C₁₄H₁₅NO (P-1); r²SCAN+rVV10; N 2p electron count per atom (filled states) 3.3; occupied N 2p band center relative to the valence band maximum -3.64 eV
K3InSi2O7 (P63/mmc); r²SCAN; electron DOS effective mass 0.46 m_e; CB effective density of states at 300 K 7.9e+18 cm^-3; CB1–CB2 separation 0.76 eV; mh* 2.0 m_e; hole density-of-states effective mass 3.6 m_e; effective valence band density of states (300 K) 1.7e+20 cm^-3